DFT results

Compound & Symmetry & Functional & Result \\
\hline
orthorhombic AgAsF7 & #62 & r2SCAN & F 2p orbital occupancy per atom 5.5; normalized first moment of the occupied F 2p projected density of states about the VBM -2.93 eV \\
monoclinic ZnCoTi3 & #11 & r2SCAN & Ti 3d orbital occupancy per atom 3.0; normalized first moment of the occupied Ti 3d projected density of states about E_F -1.59 eV; Co 3d orbital occupancy per atom 7.9; normalized first moment of the occupied Co 3d projected density of states about E_F -2.49 eV; Zn 3d orbital occupancy per atom 9.9; normalized first moment of the occupied Zn 3d projected density of states about E_F -7.33 eV \\
orthorhombic GaDy3O6 & #36 & r2SCAN & O 2p orbital occupancy per atom 4.9; normalized first moment of the occupied O 2p projected density of states about the VBM -1.76 eV \\
monoclinic Sn3GaPt2Ba2 & #8 & r2SCAN & Ba 5p orbital occupancy per atom 6.0; normalized first moment of the occupied Ba 5p projected density of states about E_F -14.00 eV; Pt 5d orbital occupancy per atom 9.1; normalized first moment of the occupied Pt 5d projected density of states about E_F -3.50 eV; Ga 4s orbital occupancy per atom 1.4; normalized first moment of the occupied Ga 4s projected density of states about E_F -6.14 eV \\
cubic PtSr6Ba2 & #225 & r2SCAN & Ba 5p orbital occupancy per atom 6.0; normalized first moment of the occupied Ba 5p projected density of states about E_F -14.78 eV; Pt 5d orbital occupancy per atom 9.6; normalized first moment of the occupied Pt 5d projected density of states about E_F -3.08 eV \\
monoclinic Ir3La2Ca3O14 & #12 & r2SCAN & La 5d orbital occupancy per atom 1.1; normalized first moment of the occupied La 5d projected density of states about E_F -3.07 eV; La 4f orbital occupancy per atom 0.2; normalized first moment of the occupied La 4f projected density of states about E_F -1.86 eV; Ir 5d orbital occupancy per atom 6.2; normalized first moment of the occupied Ir 5d projected density of states about E_F -4.55 eV \\
monoclinic LiKSiP2 & #12 & r2SCAN & K 3p orbital occupancy per atom 6.0; normalized first moment of the occupied K 3p projected density of states about the VBM -15.03 eV; Si 3p orbital occupancy per atom 2.4; P 3p orbital occupancy per atom 4.2; normalized first moment of the occupied P 3p projected density of states about the VBM -2.80 eV \\
La2YPt3Ge4 & P-4m2 & r2SCAN & La 5d orbital occupancy per atom 2.1; normalized first moment of the occupied La 5d projected density of states about E_F -2.62 eV; La 4f orbital occupancy per atom 0.2; normalized first moment of the occupied La 4f projected density of states about E_F -1.65 eV; Y 4d orbital occupancy per atom 2.1; normalized first moment of the occupied Y 4d projected density of states about E_F -2.41 eV \\